DFT results

With r2SCAN+D3(BJ), we obtain for an aluminum substitutional on germanium (site 1 of 2) in SnZrGe2Si2N8 (Pm, no. 6) (1 in 6) (remark: doubtful: the moment doesn't fit the electron count, so bands are partly filled on this k-mesh) a M_tot per cell of 0.884 μB and a largest single-site spin moment (m_max) of 0.185 μB.

With PET-OMat-S (machine-learned potential), we obtain for a neutral silicon monovacancy (site 2 of 5) in GeSi5N8 (Pm, no. 6) (28-atom cell, from the pure elements) a formation energy of 11.18 eV.